First-principles data

ωB97M-V//ωB97X-D3(BJ) gives the gas-phase ion-pair formation e⁻ + Mo(CO)4(SMe2) → Mo(CO)3(SMe2)⁻ + CO⁺ + e⁻ (remark: not checked against measurements) a thermochemical threshold energy at 0 K of 14.90 eV.
CCSD(T)//ωB97X-D3(BJ) predicts that the PI⁺ + O + 2e⁻ channel in electron ionization of gaseous POI (remark: not checked against measurements) has a thermochemical threshold energy at 0 K of 14.81 eV.